DD-r²SCANH with spin-orbit coupling predicts that Sn₂Ca₃O₇ in Cmc2₁, #36 has a calculated energy band gap of 5.80 eV. r2SCAN meta-GGA gives Ti6N in P-31m a crystal elongation from the Wulff construction of 1.21, a flatness of the equilibrium crystal shape of 1, a Wulff area fraction of the main facet family of 38 %, an area-weighted mean surface energy from the Wulff construction of 2.162 J/m2, a ΔEf (5 nm particle) of -0.341 eV per atom and a sphericity of the Wulff shape of 0.95. r2SCAN meta-GGA predicts that the (130) surface of Al₂AuTh in Cmcm, #63 has a specific surface energy of 1.15 J/m2. r2SCAN meta-GGA predicts that the (20-21) surface of WOs3 in P63/mmc has a specific surface energy of 3.54 J/m2. the study of adsorption in HSE06 (starting from r²SCAN's structures) predicts that the (011) surface of Cu₄LaCa in Immm, #71 has a DFT-HSE06 adsorption energy of atomic hydrogen of -0.721 eV. HSE06 hybrid DFT predicts that HgMg₃S₄ in I4̄2m, #121 has a calculated energy band gap of 3.17 eV. r²SCAN+rVV10 predicts that tetragonal copper nitroprusside (CuFeN₆OC₅) has a net magnetization of 0.00 μB per atom. DFT (PBEsol) gives the (332) surface of Hf4NiGa in P4/mcc (no spin) a specific surface energy of 2.08 J/m2. HSEsol predicts that AlAgSeS in Cc, #9 has an E_form of -0.82 eV per atom. RPBE predicts that the (101) surface of ZrIrSi in Pnma (slab: large) has an E_ads(H) from RPBE of -0.761 eV. r2SCAN meta-GGA gives Pt₂LaSi₂ in P4/nmm, #129 a bulk modulus B0 of 152 GPa. r2SCAN meta-GGA gives Bi2ZnO4 in P4/ncc a net magnetization of 0.00 μB per atom. r2SCAN meta-GGA predicts that the (001) surface of KZnAs in P4/nmm has a specific surface energy of 0.13 J/m2. r²SCAN for the defects, against the other code's G0W0 band edges gives BaZnO2 in P3121 a p-type pinning level above the G0W0 valence band edge of 0.92 eV. r2SCAN meta-GGA gives ZrHf₃Sr₂₄O₃₂ in Pm3̄m, #221 a shear modulus G of 59 GPa and a Young's modulus (Y) of 146 GPa. HSEsol gives Cd₂₄Mg₇SrTe₃₂ in Fmm2, #42 a calculated energy band gap of 1.81 eV.